{"formula": "amorphous In-Ga oxide (In:Ga = 1:1)", "case": "hydroxyl's O at interstitial H (charge -1; with two electrons trapped on metals)", "xc": "LAK ΔSCF on r²SCAN geometries", "remark": "a learned potential made the glass; without the cell's charged background, about 0.2 eV higher per unit of positive charge; some sites may ionize in a larger cell; some sites aren't minima in HSE06; most sites include a lasting rearrangement of the glass; most sites are probably less stable than at charge +1", "core-level O 1s binding-energy shift (relative to its element's mean in the defect-free film, mean over 16 sites) [eV]": 1.05, "core-level O 1s binding-energy shift (relative to its element's mean in the defect-free film, lowest of 16 sites) [eV]": 0.37, "core-level O 1s binding-energy shift (relative to its element's mean in the defect-free film, highest of 16 sites) [eV]": 2.34, "core-level O 1s binding-energy shift (relative to its element's mean in the defect-free film, mean over the 3 sites where it's bonded to 2 In and 1 Ga) [eV]": 1.11, "core-level O 1s binding-energy shift (relative to its element's mean in the defect-free film, mean over the 4 sites where it's bonded to 3 In) [eV]": 1.07, "core-level O 1s binding-energy shift (relative to its element's mean in the defect-free film, mean over the 3 sites where it's bonded to 1 In and 1 Ga) [eV]": 1.03}
{"formula": "Hf₀.₅Zr₀.₅O₂:(La,Ta) in the polar Pca2₁ phase, on 6.25% and 6.25% of cation sites respectively", "case": "film orientation (001), biaxial strain 0%, alloy model: one Hf₁₄Zr₁₄La₂Ta₂O₆₄ SQS, domain state: single, tensor axes: 1 = long axis, 3 = P direction from the fluorite reference", "xc": "r²SCAN+rVV10", "remark": "not checked against measurements", "elastic constant C11 [GPa]": 355, "elastic constant C22 [GPa]": 389, "elastic constant C33 [GPa]": 370, "elastic constant C23 [GPa]": 132, "elastic constant C13 [GPa]": 110, "elastic constant C12 [GPa]": 143}
{"formula": "Ga-Zn-O in the amorphous phase (Ga:Zn at. ratio 1:1)", "case": "O atom (bonded to 1 Ga and 2 Zn; 2.82 Å from the defect) at interstitial H (charge -1; as H on metal; nearest metals Zn at 1.6 Å, Ga at 2.6 Å, Zn at 2.6 Å, Zn at 3.0 Å and Ga at 3.1 Å)", "xc": "DFT-r2SCAN", "remark": "such values missed their lab check; a learned potential made the glass; usually not the lowest form at this charge", "quadrupole coupling C_Q of ¹⁷O [MHz]": 4.27, "field-gradient asymmetry η": 0.62}
{"formula": "F-terminated α-cristobalite SiO₂(101) surface (4.9 F/nm²) after replacement of 3.7 O atoms per nm² with 2 F each", "case": "1.63 nm² surface cell", "xc": "r²SCAN+rVV10", "mean Bader charge (added F bonded to 1 Si) [e]": -0.86, "mean F-Si bond length (added F bonded to 1 Si) [Å]": 1.571}
{"formula": "interstitial oxygen in low-density amorphous InGaZnO₄ (5.53 g/cm³)", "case": "peroxo site, q = 0 geometry: d(O–Ga) = 1.91 Å, d(O–Zn) = 2.02 Å, d(O′–Zn) = 1.90 Å, d(O′–In) = 2.20 Å", "xc": "HSE06 (relaxed in HSE06)", "remark": "a learned potential made the glass; not checked against measurements, and a related check on crystals missed; one site in one model", "transition level above valence band (0/-2) [eV]": 1.42}
{"formula": "the gas-phase dissociation CHCl=CHCl → CHCl + CHCl", "case": "parent molecule: (Z)-1,2-dichloroethylene", "xc": "B2GP-PLYP-D3(BJ)//ωB97X-D3(BJ)", "remark": "not checked against measurements; a ground state's spin is unsure", "bond dissociation energy at 0 K [eV]": 6.70}
{"formula": "bixbyite In2O3", "sg": "Ia-3", "case": "interstitial H next to interstitial O, charge -1, C3 symmetry, local vibrational mode: the 3rd highest of 5, 2-fold degenerate", "xc": "DFT-r2SCAN", "remark": "its lab check passed, but had no case like this", "isotope shift of the harmonic wavenumber (¹⁸O in place of ¹⁶O at the defect's O) [cm-1]": -4.7}
{"formula": "CH₂ on amorphous Al₂O₃ with 7.2 OH/nm²", "case": "coverage 0.90 per nm², reacted: CH3 (with H from the surface, on O)", "xc": "r²SCAN+rVV10", "remark": "not checked against measurements; one small patch, and a learned potential made the glass; the surface is metastable, as it has a lower form; other products may be lower", "reactive adsorption energy from the gas (negative if exothermic) [eV]": -3.85}
{"formula": "aqueous Si(NH₂)₃-N(CH₃)SiH₃ + H₃PO₄ reaction (Si–N cleavage, SiCN cluster model)", "case": "with 3 extra explicit water molecules and 1 M etchant, via an associative route", "xc": "LC-ωPBE-D3(BJ)/SMD//B3LYP-D4", "remark": "this method missed its lab check; the change with temperature is unreliable; probably overstates the barrier, as another protonated group would leave first; ωB97M-V's Si-N barriers are far below those from measured etch rates", "log10 of the Eyring rate per bond in s⁻¹ (80 °C, 1 mol/L of etchant)": 6.4, "log10 of the Eyring rate per bond in s⁻¹ (160 °C, 1 mol/L of etchant)": 7.5}
{"formula": "gas-phase ion-pair formation e⁻ + GaMe(NMe2)2 → GaMe(NMe2)⁺ + NMe2⁻ + e⁻", "xc": "PBE0-D3(BJ)//ωB97X-D3(BJ)", "remark": "not checked against measurements", "thermochemical threshold energy at 0 K [eV]": 8.74}
{"formula": "bare Ru(0001)", "case": "reaction Hf(NMe2)4 → Hf(NMe2)3* + NMe2* (Hf(NMe2)4 = tetrakis(dimethylamido)hafnium) at a full inhibitor layer of benzenethiol (bound by PhSH → C6H5* + S* + ½ H2; 1.9 per nm²), 1.57 nm² cell", "xc": "optB88-vdW//r²SCAN+rVV10", "remark": "not checked against measurements; an unconfirmed saddle; the inhibitors move aside, over an unknown barrier", "transition-state energy (relative to the separated reactants) [eV]": 0.95, "activation barrier (from the adsorbed state) [eV]": 1.98, "shift of the transition-state energy by the inhibitor (inhibited less uninhibited surface, each at its best site) [eV]": 3.52}
{"formula": "Ta2C", "sg": "P-3m1", "case": "Cu on Ta's site", "xc": "RPBE on r²SCAN geometries", "remark": "not checked against measurements", "solution energy (against bulk Cu and bulk Ta) [eV]": 3.30}